First-principles data

Calculations on Ir6 La1 Nd2 (space group Imma) with r2SCAN yield an E_form of -0.78 eV/atom.

Calculations on calcium nitride (space group Ia-3) with HSE06 yield a calculated band gap of 2.05 eV. Experiment gives Ca3N2 (Ia-3) a band gap of 1.55 eV (α, anti-bixbyite).

With r2SCAN, we obtain for Ca7 O10 Sc2 (130) (space group Cmcm) an IP of 3.93 eV.

With r2SCAN+rVV10, we obtain for Ag1 Hf1 Ir1 S4 (space group Imma) a calculated minimum direct energy gap of 0.70 eV.